Q: What does GGA-PBE give for BaPbAsI (space group Pmm2) (remark: doubtful: the gap is so narrow that the bands may be crossed or inverted)?
A: The calculated Eg (direct) is 0.830 eV.